Compound, Symmetry, Method, Remark, E_f [eV atom⁻¹]
Mo2S2SeTe, "Pm, No. 6", r2SCAN, doubtful: it includes the strain energy of another functional's geometry, -0.74